Relaxed structures from a DFT study of these cases:
- C on O's site with added H near the interface of amorphous Al2O3 on bixbyite In2O3(001)
- C on O's site near the interface of amorphous Al2O3 on bixbyite In2O3(001)

They can include metastable forms and reference structures, such as a clean host or a free molecule. Learned potentials proposed many of the starting structures, and made any amorphous part.

A periodic cell (Al44CHIn48O137, charge +4, net moment 1 μB), relaxed in HSE06:
231
Lattice="10.1571 0 0 0 10.1571 0 0 0 26.5713" pbc="T T T"
O 6.509 4.097 0.111
O 1.972 4.513 0.324
O 3.894 9.517 0.354
In 2.699 7.825 0.986
In 7.894 2.748 1.115
In 0.102 4.998 1.114
In 0.231 9.877 1.09
In 5.315 0.604 1.249
In 7.643 7.799 1.176
In 2.738 2.808 1.279
In 5.383 5.477 1.293
O 9.332 1.291 2.084
O 1.226 6.475 2.148
O 6.34 9.137 2.136
O 4.235 4.071 2.237
O 4.033 6.829 2.351
O 1.741 9.212 2.418
O 8.768 4.171 2.483
O 6.826 6.384 2.536
O 9.106 8.712 2.482
O 3.702 1.369 2.556
O 6.53 1.778 2.612
O 1.408 3.666 2.715
In 7.849 0.173 3.314
In 2.686 5.282 3.314
In 0.512 7.801 3.648
In 10.009 2.706 3.674
In 5.551 7.803 3.666
In 4.957 2.715 3.757
In 2.701 0.191 3.989
In 7.829 5.262 4.055
O 1.386 1.733 4.837
O 6.48 3.719 4.82
O 9.148 6.839 4.798
O 4.046 8.768 4.766
O 8.783 1.304 4.858
O 3.698 4.179 4.91
O 1.769 6.392 4.886
O 6.829 9.232 4.851
O 6.358 6.48 5.237
O 1.297 9.142 5.206
O 4.138 1.376 5.279
O 9.245 4.067 5.256
In 0.195 0.528 6.186
In 2.726 2.744 6.196
In 7.819 2.729 6.188
In 5.258 4.939 6.206
In 0.204 5.618 6.189
In 2.714 7.815 6.188
In 7.798 7.815 6.173
In 5.27 10.004 6.176
O 6.383 1.393 7.167
O 1.314 4.094 7.205
O 4.143 6.474 7.201
O 9.236 9.151 7.154
O 6.836 4.152 7.537
O 8.793 6.405 7.543
O 1.758 1.32 7.587
O 9.154 1.758 7.62
O 6.457 8.788 7.609
O 3.689 9.232 7.553
O 4.058 3.703 7.674
O 1.398 6.863 7.653
In 7.805 0.194 8.325
In 2.733 5.29 8.386
In 0.537 2.741 8.695
In 5.619 2.733 8.699
In 4.914 7.828 8.695
In 10.01 7.827 8.703
In 7.833 5.264 9.02
In 2.726 0.198 9.069
O 9.183 3.707 9.835
O 6.472 6.849 9.804
O 6.857 1.296 9.913
O 4.09 1.76 9.928
O 8.766 9.248 9.881
O 1.776 4.194 9.978
O 3.686 6.413 9.981
O 1.377 8.791 9.954
O 1.303 1.408 10.35
O 6.419 4.074 10.27
O 9.258 6.482 10.313
O 4.134 9.19 10.323
In 5.311 0.54 11.224
In 2.737 2.743 11.228
In 7.833 2.725 11.186
In 0.203 4.95 11.223
In 5.313 5.628 11.165
In 7.787 7.811 11.18
In 0.125 10.047 11.205
In 2.763 7.87 11.287
O 4.223 4.084 12.188
O 6.33 9.123 12.226
O 9.213 1.376 12.353
O 1.332 6.474 12.406
O 8.82 4.134 12.542
O 9.107 8.815 12.547
O 6.485 1.815 12.623
O 6.845 6.302 12.566
O 1.462 3.686 12.726
O 4.1 6.939 12.706
O 3.679 1.436 12.825
O 1.71 9.255 12.807
In 2.836 5.288 13.259
In 7.713 0.126 13.387
In 4.999 2.832 13.739
In 10.022 2.784 13.724
In 0.391 7.873 13.718
In 5.745 7.64 13.815
In 7.892 5.204 14.073
In 2.578 0.367 14.151
O 9.065 6.778 14.62
O 3.822 4.605 14.906
O 7.071 8.887 14.876
O 0.987 1.426 15.024
O 6.559 3.638 15.05
O 4.034 9.058 15.04
O 8.471 1.238 15.167
O 5.635 1.269 15.221
O 9.211 3.912 15.283
O 6.346 6.285 15.427
O 2.26 7.621 15.474
C 3.585 7.846 15.514
O 9.857 9.026 15.56
Al 8.362 8.005 15.668
Al 7.081 2.076 15.774
Al 9.891 0.541 15.934
Al 4.717 0.183 16.19
O 3.192 1.05 16.262
O 1.584 3.756 16.262
Al 6.033 4.814 16.299
H 4.104 7.505 16.406
Al 3.136 4.591 16.504
Al 10.109 4.489 16.637
Al 1.827 2.022 16.787
O 0.138 6.155 16.971
Al 1.568 7.052 17.046
O 4.686 3.946 17.176
O 7.493 4.879 17.396
O 8.24 7.869 17.442
O 0.443 1.076 17.503
O 7.161 2.045 17.539
O 2.815 5.929 17.647
O 5.569 9.755 17.581
O 1.148 8.355 18.145
O 9.698 3.773 18.26
Al 7.74 6.385 18.31
O 2.391 2.827 18.403
Al 7.907 3.424 18.439
Al 9.598 8.142 18.635
Al 4.143 3.146 18.665
Al 6.409 0.805 18.76
Al 5.577 8.35 18.814
O 3.873 8.008 18.897
O 6.175 6.669 19.027
Al 0.566 0.746 19.301
O 4.849 1.67 19.333
Al 1.009 3.607 19.369
Al 3.181 6.149 19.521
Al 2.378 8.71 19.462
O 8.913 6.821 19.611
O 9.476 9.631 19.58
O 2.23 0.259 19.736
O 6.776 3.909 19.669
O 4.199 4.545 19.713
O 6.593 9.43 19.748
O 7.598 1.468 19.998
O 0.226 2.236 20.206
O 1.763 4.946 20.167
O 1.986 7.311 20.393
Al 5.897 5.39 20.517
Al 3.934 0.992 20.842
Al 8.066 9.911 20.788
Al 6.51 2.63 20.975
O 4.369 6.436 21.063
Al 8.555 6.793 21.402
O 3.088 2.451 21.509
Al 3.739 4.138 21.481
O 7.225 5.738 21.649
O 5.546 1.278 21.748
Al 9.314 2.325 21.697
O 3.678 9.529 21.735
O 5.459 3.996 21.791
Al 1.614 6.152 21.758
O 7.861 8.408 21.843
O 9.13 0.587 22.044
O 7.796 3.051 22.08
O 10.022 6.11 22.117
Al 3.999 7.748 22.226
O 0.183 3.43 22.585
O 2.516 4.687 22.597
O 1.468 0.996 22.935
Al 1.843 2.865 22.878
O 2.433 7.345 22.903
Al 6.915 4.295 23.121
Al 2.906 0.018 23.223
Al 10.15 0.1 23.442
Al 6.919 8.348 23.42
Al 5.721 1.233 23.52
Al 9.957 4.961 23.526
O 5.204 7.817 23.505
O 0.119 8.593 23.958
O 6.906 10.086 24
O 4.085 0.967 24.097
O 6.147 2.801 24.143
O 6.116 5.486 24.149
O 8.394 4.716 24.188
O 7.956 7.418 24.454
O 1.707 3.187 24.629
O 0.917 5.867 24.589
Al 1.769 7.734 24.603
O 2.502 9.384 24.675
O 9.508 1.111 24.791
Al 4.828 6.393 24.943
O 4.129 4.625 25.302
Al 2.359 4.91 25.254
Al 7.464 5.844 25.311
Al 7.942 0.416 25.405
Al 9.445 7.834 25.429
O 3.143 6.841 25.506
Al 0.502 2.297 25.616
Al 5.287 3.31 25.606
Al 3.236 0.517 25.775
O 6.027 6.768 26.307
O 0.89 8.109 26.331
O 8.622 9.212 26.327
O 4.235 2.043 26.431
O 1.611 1.205 26.549
O 6.94 1.26 26.502
O 9.606 3.292 26.55
O 8.802 6.396 26.555

A periodic cell (Al44CHIn48O137, charge +3), relaxed in HSE06:
231
Lattice="10.1571 0 0 0 10.1571 0 0 0 26.5713" pbc="T T T"
O 6.493 4.064 0.119
O 1.962 4.506 0.317
O 3.882 9.497 0.353
In 2.684 7.804 0.973
In 7.883 2.724 1.108
In 0.087 4.979 1.098
In 0.217 9.856 1.08
In 5.302 0.587 1.242
In 7.624 7.776 1.161
In 2.723 2.791 1.266
In 5.361 5.456 1.271
O 9.318 1.269 2.081
O 1.205 6.454 2.14
O 6.324 9.116 2.127
O 4.217 4.053 2.231
O 4.014 6.808 2.336
O 1.722 9.19 2.411
O 3.684 1.35 2.549
O 8.753 4.15 2.475
O 6.805 6.361 2.522
O 9.086 8.689 2.474
O 6.514 1.756 2.61
O 1.39 3.643 2.704
In 7.833 0.15 3.308
In 2.666 5.26 3.303
In 0.491 7.778 3.638
In 4.936 2.694 3.748
In 9.99 2.686 3.67
In 5.531 7.782 3.654
In 2.679 0.17 3.979
In 7.807 5.24 4.044
O 4.023 8.748 4.747
O 1.363 1.708 4.829
O 6.459 3.696 4.815
O 9.124 6.819 4.79
O 6.806 9.212 4.841
O 8.76 1.285 4.854
O 3.674 4.153 4.899
O 1.743 6.369 4.872
O 9.22 4.047 5.248
O 6.34 6.457 5.22
O 1.27 9.122 5.195
O 4.118 1.354 5.269
In 0.17 0.505 6.186
In 2.705 2.718 6.189
In 7.796 2.709 6.192
In 5.237 4.916 6.197
In 0.175 5.6 6.184
In 2.686 7.794 6.176
In 7.772 7.795 6.167
In 5.246 9.983 6.17
O 6.359 1.373 7.168
O 1.285 4.065 7.188
O 4.117 6.455 7.155
O 9.204 9.131 7.151
O 6.814 4.136 7.538
O 8.754 6.379 7.537
O 3.663 9.211 7.529
O 1.733 1.3 7.577
O 9.131 1.736 7.618
O 1.356 6.838 7.633
O 6.431 8.766 7.596
O 4.038 3.678 7.658
In 7.774 0.174 8.334
In 2.703 5.263 8.355
In 0.512 2.719 8.699
In 5.602 2.723 8.71
In 4.89 7.8 8.678
In 9.959 7.795 8.707
In 7.794 5.257 9.037
In 2.707 0.175 9.057
O 9.152 3.679 9.84
O 6.441 6.843 9.816
O 6.84 1.294 9.921
O 4.073 1.735 9.906
O 3.666 6.381 9.893
O 1.335 8.769 9.903
O 8.714 9.22 9.887
O 1.741 4.172 9.961
O 1.287 1.38 10.341
O 6.397 4.073 10.28
O 9.202 6.46 10.32
O 4.106 9.17 10.295
In 5.291 0.521 11.231
In 2.729 2.735 11.208
In 7.809 2.72 11.215
In 0.162 4.923 11.224
In 5.282 5.632 11.19
In 2.723 7.806 11.203
In 7.72 7.794 11.246
In 0.083 10.024 11.183
O 4.203 4.039 12.162
O 6.279 9.133 12.255
O 9.227 1.365 12.386
O 1.283 6.43 12.36
O 9.102 8.793 12.546
O 6.49 1.817 12.645
O 8.788 4.135 12.566
O 6.763 6.354 12.641
O 4.043 6.849 12.558
O 1.438 3.641 12.719
O 1.682 9.208 12.69
O 3.716 1.423 12.783
In 2.803 5.266 13.236
In 7.7 0.102 13.403
In 0.42 7.84 13.701
In 10.002 2.793 13.773
In 5.012 2.852 13.767
In 2.542 0.326 13.978
In 5.536 7.651 13.977
In 7.881 5.258 14.089
O 9.115 6.785 14.647
O 3.848 4.559 14.835
O 7.112 8.893 14.877
O 1.204 1.437 15.126
O 6.622 3.63 15.078
O 5.655 1.266 15.231
O 8.588 1.295 15.179
O 9.299 3.997 15.301
O 2.445 7.46 15.302
C 3.746 8.072 15.381
O 6.407 6.272 15.463
O 9.934 9.057 15.526
O 3.526 9.496 15.53
Al 8.412 8.042 15.661
Al 7.127 2.056 15.779
Al 10.012 0.562 15.95
O 1.648 3.862 16.319
Al 6.122 4.816 16.345
H 4.165 7.764 16.347
Al 4.649 0.438 16.387
Al 3.221 4.695 16.456
Al 0.015 4.594 16.671
O 3.563 1.691 16.909
Al 1.874 2.156 16.909
Al 1.705 7.146 16.935
O 0.238 6.265 17.004
O 4.739 4.08 17.184
O 7.575 4.91 17.414
O 8.307 7.9 17.436
O 0.502 1.112 17.527
O 7.212 2.061 17.548
O 2.892 6.011 17.628
O 5.62 9.815 17.604
O 1.257 8.428 18.075
O 9.725 3.845 18.284
Al 7.781 6.428 18.308
Al 7.952 3.453 18.44
Al 4.07 3.015 18.497
O 2.268 2.899 18.563
Al 9.719 8.113 18.596
Al 6.464 0.814 18.786
Al 5.63 8.373 18.79
O 3.939 8.06 18.926
O 6.21 6.681 19.014
Al 0.62 0.779 19.32
O 4.925 1.709 19.395
Al 2.431 8.734 19.444
Al 0.955 3.661 19.455
Al 3.205 6.126 19.486
O 4.187 4.47 19.646
O 8.967 6.829 19.6
O 9.568 9.608 19.578
O 6.835 3.908 19.679
O 6.671 9.414 19.737
O 2.288 0.286 19.758
O 7.642 1.452 20.027
O 0.187 2.245 20.232
O 1.769 4.984 20.22
O 2.002 7.334 20.361
Al 5.896 5.346 20.472
Al 3.935 0.99 20.835
Al 8.13 9.881 20.767
Al 6.479 2.606 20.948
O 4.358 6.389 21.031
Al 3.714 4.118 21.413
Al 8.56 6.775 21.376
O 3.08 2.427 21.533
O 7.216 5.731 21.63
Al 9.276 2.303 21.704
Al 1.624 6.153 21.73
O 3.688 9.511 21.738
O 5.543 1.25 21.762
O 5.442 3.979 21.764
O 7.888 8.389 21.839
O 9.142 0.561 22.057
O 7.76 3.022 22.088
O 10.027 6.1 22.105
Al 4.001 7.724 22.185
O 0.168 3.406 22.592
O 2.525 4.665 22.602
Al 1.846 2.859 22.874
O 2.439 7.328 22.887
O 1.476 0.98 22.956
Al 6.893 4.284 23.091
Al 2.919 0.001 23.218
Al 0.005 0.08 23.445
Al 6.922 8.332 23.393
Al 5.723 1.217 23.517
Al 9.953 4.951 23.506
O 5.206 7.79 23.475
O 0.12 8.569 23.957
O 6.904 10.063 23.998
O 4.095 0.935 24.116
O 6.135 2.786 24.147
O 6.105 5.465 24.141
O 8.386 4.71 24.167
O 7.948 7.409 24.449
O 1.704 3.172 24.631
O 0.906 5.856 24.585
Al 1.767 7.714 24.582
O 2.497 9.363 24.669
O 9.505 1.084 24.797
Al 4.821 6.381 24.923
Al 2.352 4.891 25.239
O 4.125 4.615 25.321
Al 7.461 5.833 25.284
Al 7.936 0.388 25.398
Al 9.444 7.81 25.42
O 3.138 6.827 25.492
Al 0.495 2.277 25.605
Al 5.276 3.291 25.601
Al 3.23 0.494 25.767
O 6.022 6.751 26.295
O 0.883 8.092 26.33
O 8.618 9.186 26.324
O 4.226 2.026 26.434
O 1.602 1.186 26.545
O 6.937 1.227 26.503
O 9.597 3.267 26.545
O 8.793 6.373 26.545

A periodic cell (Al44CHIn48O137, charge +2, net moment 1 μB), relaxed in HSE06:
231
Lattice="10.1571 0 0 0 10.1571 0 0 0 26.5713" pbc="T T T"
O 6.469 4.029 0.141
O 1.957 4.498 0.29
O 3.878 9.495 0.355
In 2.682 7.798 0.964
In 7.877 2.707 1.112
In 0.088 4.965 1.096
In 0.216 9.852 1.076
In 5.3 0.582 1.243
In 7.622 7.772 1.152
In 2.721 2.791 1.256
In 5.366 5.447 1.275
O 9.318 1.259 2.09
O 1.204 6.445 2.142
O 6.322 9.108 2.13
O 4.207 4.053 2.239
O 4.014 6.806 2.333
O 1.72 9.186 2.414
O 8.748 4.143 2.479
O 6.806 6.358 2.526
O 9.084 8.681 2.473
O 3.677 1.348 2.552
O 6.509 1.745 2.617
O 1.384 3.64 2.696
In 7.832 0.14 3.317
In 2.663 5.256 3.313
In 0.49 7.773 3.645
In 9.987 2.683 3.678
In 5.531 7.777 3.663
In 4.929 2.689 3.757
In 2.676 0.166 3.989
In 7.805 5.236 4.054
O 1.36 1.708 4.838
O 6.454 3.691 4.822
O 9.121 6.817 4.799
O 4.021 8.739 4.762
O 8.757 1.281 4.861
O 3.671 4.15 4.909
O 1.742 6.369 4.881
O 6.803 9.204 4.852
O 6.333 6.45 5.231
O 1.269 9.119 5.205
O 4.112 1.347 5.278
O 9.216 4.044 5.255
In 0.167 0.503 6.203
In 2.7 2.716 6.21
In 7.79 2.705 6.207
In 5.232 4.911 6.219
In 0.172 5.597 6.204
In 2.686 7.79 6.2
In 7.769 7.789 6.19
In 5.242 9.976 6.193
O 6.355 1.368 7.178
O 1.285 4.066 7.194
O 4.112 6.449 7.193
O 9.203 9.128 7.167
O 6.807 4.13 7.546
O 8.753 6.377 7.546
O 1.73 1.293 7.591
O 9.128 1.733 7.627
O 6.425 8.76 7.615
O 3.657 9.21 7.555
O 4.036 3.674 7.671
O 1.357 6.838 7.652
In 7.772 0.172 8.363
In 2.702 5.261 8.401
In 0.511 2.714 8.722
In 5.587 2.711 8.738
In 4.881 7.8 8.723
In 9.971 7.801 8.736
In 2.695 0.174 9.095
In 7.786 5.25 9.054
O 9.139 3.674 9.847
O 6.428 6.83 9.833
O 6.814 1.281 9.932
O 4.047 1.734 9.936
O 1.343 8.776 9.947
O 8.735 9.226 9.907
O 1.73 4.144 9.951
O 3.658 6.394 9.96
O 6.385 4.066 10.285
O 9.203 6.449 10.309
O 4.104 9.164 10.328
O 1.273 1.377 10.366
In 7.795 2.713 11.229
In 0.169 4.913 11.235
In 5.256 5.605 11.23
In 7.744 7.789 11.231
In 5.248 0.529 11.281
In 2.703 2.724 11.275
In 2.726 7.831 11.294
In 0.11 10.018 11.261
O 4.147 4.05 12.153
O 1.292 6.453 12.283
O 6.304 9.13 12.253
O 9.19 1.369 12.381
O 6.445 1.811 12.636
O 8.768 4.127 12.572
O 6.803 6.33 12.601
O 9.1 8.773 12.575
O 1.398 3.679 12.711
O 4.057 6.902 12.709
O 1.695 9.196 12.82
O 3.659 1.321 12.854
In 7.699 0.129 13.416
In 2.749 5.292 13.372
In 0.406 7.754 13.71
In 4.944 2.781 13.792
In 9.994 2.81 13.798
In 5.653 7.68 13.877
In 7.857 5.221 14.117
In 2.559 0.258 14.25
O 9.051 6.777 14.682
O 3.915 4.318 14.793
O 7.091 8.895 14.89
O 1.026 1.462 15.02
O 6.636 3.611 15.074
O 5.72 1.214 15.226
O 8.54 1.276 15.179
O 9.315 4.069 15.322
O 2.013 6.107 15.251
O 6.243 6.247 15.387
O 9.911 9.033 15.54
C 3.989 8.55 15.614
O 2.636 8.573 15.599
Al 8.397 8.056 15.684
Al 7.122 2.064 15.803
Al 9.962 0.551 15.94
H 4.378 7.64 16.093
Al 4.787 0.132 16.212
O 3.281 1.09 16.21
Al 3.056 4.848 16.261
Al 6.003 4.782 16.282
O 1.623 3.78 16.392
Al 0.08 4.7 16.661
Al 1.774 7.175 16.719
Al 1.911 2.059 16.796
O 4.628 4.033 17.115
O 0.209 6.381 17.223
O 7.471 4.93 17.378
O 8.238 7.875 17.434
O 0.513 1.088 17.486
O 7.245 2.085 17.564
O 2.934 6.074 17.618
O 5.684 9.829 17.636
O 1.33 8.446 17.983
O 9.752 3.884 18.263
Al 7.728 6.416 18.306
Al 7.975 3.513 18.398
O 2.437 2.735 18.465
Al 9.838 7.875 18.457
Al 4.157 3.196 18.578
Al 6.499 0.845 18.79
Al 5.664 8.398 18.824
O 3.984 8.064 18.997
O 6.205 6.699 19.089
Al 0.621 0.672 19.249
O 4.939 1.759 19.339
Al 1.058 3.567 19.341
Al 3.245 6.188 19.426
Al 2.423 8.708 19.368
O 9.605 9.476 19.509
O 8.946 6.749 19.577
O 2.311 0.252 19.747
O 6.863 3.921 19.678
O 4.267 4.575 19.652
O 6.676 9.45 19.779
O 7.698 1.458 20.042
O 0.242 2.181 20.138
O 1.863 4.882 20.184
O 1.963 7.294 20.283
Al 5.908 5.369 20.498
Al 8.204 9.817 20.71
Al 3.902 1.003 20.779
Al 6.487 2.614 20.938
O 4.331 6.388 21.083
Al 8.58 6.742 21.34
Al 3.696 4.184 21.403
O 3.074 2.465 21.482
Al 9.261 2.276 21.576
O 5.514 1.276 21.726
O 7.229 5.718 21.667
Al 1.639 6.143 21.674
O 3.708 9.526 21.749
O 5.436 3.987 21.761
O 7.923 8.356 21.821
O 9.19 0.536 21.998
O 7.766 2.999 22.087
O 10.052 6.079 22.07
Al 4.002 7.747 22.194
O 0.154 3.384 22.496
O 2.503 4.681 22.615
Al 1.824 2.86 22.821
O 2.422 7.344 22.848
O 1.496 0.99 22.954
Al 6.916 4.276 23.081
Al 2.938 0.016 23.21
Al 0.014 0.091 23.414
Al 6.943 8.322 23.362
Al 5.727 1.22 23.478
Al 9.984 4.922 23.463
O 5.223 7.775 23.476
O 0.13 8.585 23.955
O 6.911 10.059 23.964
O 4.109 0.946 24.117
O 6.151 2.774 24.144
O 8.418 4.706 24.154
O 6.127 5.441 24.157
O 7.958 7.415 24.445
Al 1.772 7.713 24.548
O 1.642 3.199 24.586
O 0.894 5.875 24.572
O 2.521 9.356 24.653
O 9.498 1.082 24.773
Al 4.833 6.369 24.912
Al 2.342 4.896 25.206
O 4.116 4.601 25.293
Al 7.491 5.838 25.261
Al 7.934 0.378 25.376
Al 9.46 7.809 25.409
O 3.143 6.821 25.466
Al 0.48 2.276 25.583
Al 5.273 3.283 25.586
Al 3.236 0.49 25.758
O 6.03 6.737 26.295
O 0.894 8.099 26.328
O 8.624 9.182 26.315
O 4.223 2.021 26.434
O 1.601 1.192 26.522
O 6.943 1.201 26.505
O 8.802 6.37 26.541
O 9.589 3.25 26.553

A periodic cell (Al44CHIn48O137, charge +2, net moment 1 μB), relaxed in HSE06:
231
Lattice="10.1571 0 0 0 10.1571 0 0 0 26.5713" pbc="T T T"
O 6.49 4.047 0.123
O 1.962 4.502 0.284
O 3.884 9.491 0.348
In 2.685 7.795 0.96
In 7.881 2.711 1.105
In 0.094 4.967 1.085
In 7.624 7.771 1.149
In 0.218 9.85 1.07
In 5.301 0.582 1.238
In 2.724 2.794 1.247
In 5.364 5.449 1.265
O 9.319 1.26 2.075
O 1.208 6.449 2.128
O 6.325 9.11 2.12
O 4.213 4.05 2.222
O 4.016 6.804 2.325
O 1.724 9.185 2.401
O 3.68 1.349 2.538
O 8.752 4.145 2.466
O 6.806 6.358 2.515
O 9.086 8.683 2.465
O 6.512 1.749 2.606
O 1.386 3.644 2.683
In 7.834 0.142 3.305
In 2.665 5.258 3.297
In 0.493 7.774 3.631
In 5.532 7.779 3.65
In 4.932 2.691 3.744
In 9.989 2.685 3.661
In 2.678 0.169 3.972
In 7.807 5.238 4.038
O 4.021 8.746 4.738
O 8.759 1.285 4.843
O 1.362 1.71 4.812
O 6.456 3.696 4.803
O 9.121 6.818 4.779
O 6.803 9.207 4.835
O 3.673 4.152 4.887
O 1.743 6.371 4.859
O 9.218 4.045 5.236
O 6.336 6.455 5.213
O 1.27 9.122 5.185
O 4.115 1.351 5.26
In 0.17 0.507 6.182
In 2.701 2.72 6.187
In 7.793 2.709 6.186
In 5.234 4.916 6.197
In 0.173 5.599 6.18
In 2.687 7.795 6.175
In 7.769 7.792 6.171
In 5.243 9.98 6.172
O 9.2 9.132 7.135
O 6.358 1.373 7.153
O 1.284 4.066 7.169
O 4.115 6.458 7.158
O 6.813 4.134 7.522
O 8.753 6.378 7.524
O 3.659 9.216 7.523
O 1.728 1.298 7.556
O 9.127 1.738 7.605
O 4.039 3.687 7.642
O 1.356 6.836 7.614
O 6.425 8.766 7.595
In 7.772 0.178 8.336
In 2.701 5.269 8.363
In 0.51 2.72 8.698
In 5.594 2.718 8.706
In 4.877 7.807 8.694
In 9.973 7.803 8.699
In 7.795 5.247 9.032
In 2.694 0.181 9.059
O 9.142 3.676 9.831
O 6.428 6.826 9.793
O 6.821 1.287 9.912
O 4.053 1.741 9.868
O 1.727 4.169 9.924
O 3.652 6.402 9.913
O 1.344 8.776 9.875
O 8.735 9.227 9.869
O 1.274 1.393 10.322
O 6.392 4.063 10.26
O 9.215 6.453 10.288
O 4.097 9.169 10.3
In 5.247 0.541 11.238
In 7.798 2.712 11.215
In 2.719 2.756 11.212
In 0.166 4.914 11.224
In 5.258 5.607 11.19
In 2.711 7.827 11.247
In 7.736 7.793 11.184
In 0.106 10.025 11.21
O 4.164 4.066 12.131
O 6.303 9.135 12.202
O 1.296 6.447 12.307
O 9.192 1.366 12.358
O 9.061 8.777 12.534
O 6.455 1.805 12.635
O 8.773 4.118 12.562
O 6.824 6.325 12.563
O 4.07 6.858 12.63
O 3.668 1.418 12.706
O 1.398 3.687 12.682
O 1.616 9.217 12.669
In 2.762 5.28 13.348
In 7.692 0.118 13.389
In 0.364 7.792 13.65
In 4.952 2.783 13.771
In 10.015 2.785 13.771
In 5.677 7.673 13.818
In 2.651 0.272 14.057
In 7.853 5.206 14.097
H 3.183 7.771 14.55
O 9.083 6.743 14.679
O 3.84 4.266 14.782
C 3.671 8.696 14.845
O 7.126 8.851 14.848
O 1.096 1.421 14.967
O 6.612 3.552 15.083
O 5.669 1.131 15.246
O 8.544 1.231 15.181
O 9.282 4.006 15.305
O 6.234 6.193 15.33
O 2.155 6.262 15.357
O 9.961 9.004 15.512
Al 8.429 8.039 15.666
Al 7.091 1.986 15.8
Al 10.012 0.533 15.889
O 4.063 8.68 16.105
Al 3.075 4.832 16.284
Al 6.029 4.758 16.282
Al 4.707 0.183 16.371
O 3.313 1.192 16.442
O 1.591 3.798 16.366
Al 10.151 4.591 16.688
Al 1.9 2.089 16.828
Al 1.679 6.946 16.925
O 4.631 4.057 17.122
O 0.106 6.255 17.268
O 7.491 4.907 17.379
O 8.253 7.879 17.425
O 0.502 1.083 17.468
O 7.215 2.063 17.565
O 5.718 9.833 17.693
O 2.866 5.932 17.756
O 1.319 8.37 17.959
O 9.724 3.814 18.3
Al 7.756 6.401 18.301
Al 7.946 3.469 18.414
O 2.392 2.793 18.5
Al 9.786 7.94 18.502
Al 4.133 3.191 18.577
Al 6.497 0.836 18.823
Al 5.67 8.383 18.839
O 3.989 8.028 19.032
O 6.226 6.682 19.085
Al 0.626 0.702 19.245
O 4.925 1.76 19.355
Al 1.041 3.586 19.398
Al 2.428 8.687 19.362
Al 3.258 6.166 19.503
O 9.608 9.501 19.513
O 8.941 6.78 19.599
O 2.302 0.234 19.719
O 6.851 3.912 19.688
O 4.266 4.549 19.689
O 6.674 9.434 19.825
O 7.699 1.461 20.047
O 0.25 2.177 20.178
O 1.852 4.875 20.271
O 1.956 7.292 20.304
Al 5.913 5.357 20.505
Al 8.196 9.82 20.738
Al 3.913 1 20.789
Al 6.489 2.613 20.955
O 4.339 6.378 21.108
Al 3.704 4.165 21.441
Al 8.577 6.744 21.362
O 3.078 2.45 21.508
Al 9.273 2.274 21.611
O 5.525 1.268 21.736
O 7.231 5.713 21.671
Al 1.634 6.138 21.709
O 3.701 9.527 21.749
O 5.446 3.979 21.785
O 7.934 8.356 21.846
O 9.181 0.534 22.018
O 7.774 3 22.096
O 10.044 6.075 22.09
Al 4.002 7.75 22.203
O 0.162 3.385 22.526
O 2.529 4.67 22.671
Al 1.831 2.852 22.846
O 2.424 7.343 22.861
O 1.487 0.983 22.957
Al 6.913 4.272 23.091
Al 2.932 0.016 23.212
Al 0.014 0.079 23.426
Al 6.943 8.318 23.378
Al 5.728 1.214 23.489
Al 9.971 4.92 23.483
O 5.222 7.782 23.483
O 0.127 8.572 23.955
O 6.911 10.055 23.974
O 4.107 0.942 24.117
O 6.152 2.769 24.148
O 8.408 4.696 24.168
O 6.121 5.443 24.155
O 7.956 7.4 24.452
O 1.661 3.175 24.606
O 0.893 5.864 24.579
Al 1.77 7.713 24.56
O 2.513 9.358 24.655
O 9.502 1.074 24.781
Al 4.832 6.372 24.915
Al 2.35 4.885 25.195
O 4.126 4.604 25.312
Al 7.48 5.824 25.278
Al 7.936 0.376 25.381
Al 9.457 7.798 25.41
O 3.144 6.822 25.465
Al 0.485 2.266 25.591
Al 5.28 3.284 25.59
Al 3.236 0.488 25.759
O 6.029 6.743 26.294
O 0.893 8.092 26.322
O 8.624 9.176 26.313
O 4.229 2.02 26.43
O 1.604 1.183 26.529
O 6.943 1.207 26.501
O 9.594 3.25 26.546
O 8.801 6.364 26.545
